DFT results

- Ba3LaTi4O12 in R32: r2SCAN E_f -3.46 eV/atom
- Cd2Cs4GeSiTe8 in No. 111: r2SCAN+rVV10 E_f -0.77 eV/atom
- Ga2Pd in No. 225: r2SCAN E_f -0.44 eV/atom
- ZrBiYO4Cl2 in No. 107: r2SCAN+rVV10 E_f -2.90 eV/atom
- Cr2U2C3 in No. 12: r2SCAN E_f -0.25 eV/atom
- AgLiTe in No. 216: r2SCAN+rVV10 E_f -0.60 eV/atom
- Ba4Ca2Si6O12(CN2)3N2 in P-1: PBE0 E_f -2.12 eV/atom
- Ga2AuCuTe4 in No. 7: HSE06 E_f -0.37 eV/atom